First-principles data

Within r2SCAN, the tantalum gallium carbide Ta10Ga6C in P-31m, trigonal is found to have a field gradient Vzz (Ga) of -6.99 ×10²¹ V/m², a field gradient's asymmetry (Ga) of 0.88, a quadrupole coupling size (Ga) of 28.9 MHz, a highest NQR line (Ga) of 16.2 MHz, a field gradient Vzz (C) of -0.13 ×10²¹ V/m² and a field gradient's asymmetry (C) of 0.00.
the lithium chromium titanium sulfide Li2Cr2TiS6 in C2/m, monoclinic was studied in r2SCAN shifted to the HSE06 gap, where its theoretical onset above band gap equals 0.15 eV, its onset of direct absorption at 10 per μm equals 1.98 eV and its efficiency of an ideal solar cell 0.5 μm thick by direct absorption equals 23.7 %.
Within r2SCAN, the strontium iridium palladium arsenide Sr2IrPd3As4 in P-4m2, tetragonal is found to have a nearest neighbours (Pd–As) of 2.53 Å, a nearest neighbours (Ir–As) of 2.54 Å and a nearest neighbours (Sr–As) of 3.32 Å.
ScTi2N3 in Immm was studied in r2SCAN, where its permittivity at 633 nm (ε1) equals -3.8 and its permittivity at 633 nm (ε2) equals 1.7.
Within r2SCAN+rVV10, Cs4Ge3Br10 in I4/mmm is found to have an electrons per atom (filled shells, Cs 5p) of 6.0, a band centre from the valence band top (filled shells, Cs 5p) of -8.58 eV, an electrons per atom (filled shells, Ge 4s) of 1.9, a band centre from the valence band top (filled shells, Ge 4s) of -7.31 eV, an electrons per atom (filled shells, Ge 4p) of 1.7 and an electrons per atom (filled shells, Br 4p) of 5.5.
Within r2SCAN+rVV10, recoil-free γ-ray resonance absorption by tin-119 in Na2SnHBr5 in Cmc21, orthorhombic is found to have an isomer shift against CaSnO3 or SnO2 (Sn) of 4.18 mm/s, a quadrupole splitting (Sn) of 0.69 mm/s, a field gradient Vzz (Sn) of -8.28 ×10²¹ V/m² and a field gradient's asymmetry (Sn) of 0.01.
BaMnAgAs2 in I-4m2 was studied in r2SCAN, where its colour CIELAB (L*) equals 64, its colour CIELAB (a*) equals -4, its colour CIELAB (b*) equals -3 and its colour CIELAB (C*) equals 5.
Y5Pd2Zn in I4/mcm was studied in r2SCAN, where its magnetisation equals 0.041 T and its spin polarisation at Fermi level equals 2 %.
the aluminum vanadium molybdenum oxide AlVMoO7 in Pnma, orthorhombic was studied in HSE06, where its theoretical least direct gap equals 3.86 eV and its theoretical band gap with spin-orbit coupling equals 3.86 eV.
Ca2YIn3 intermetallic in P4/mmm, tetragonal was studied in r2SCAN, where its plasma frequency equals 4.58 eV, its rms Fermi velocity equals 7.60 ×10⁵ m/s, its resistivity times mean free path equals 19.1 ×10⁻¹⁶ Ω m², its lowest plasma frequency equals 3.91 eV, its highest plasma frequency equals 4.88 eV and its resistivity times mean free path along best axis equals 16.8 ×10⁻¹⁶ Ω m².
Within r2SCAN, Li8CdGa2 in R-3m is found to have an interband ε2 (0.5 eV) of 67, an interband ε2 (0.75 eV) of 43, an interband ε2 (1 eV) of 22, an interband ε2 (1.25 eV) of 17, an interband ε2 (1.5 eV) of 10 and an interband ε2 (2 eV) of 3.2.
Within r2SCAN shifted to the HSE06 gap, Na3Li2IO6 in C2/m, monoclinic is found to have a refractive index at long wavelengths of 1.67, an electronic permittivity of 2.78, a refractive index at 589 nm of 1.69, a birefringence at long wavelengths of 0.030, a birefringence at 589 nm of 0.032 and a Abbe number of 43.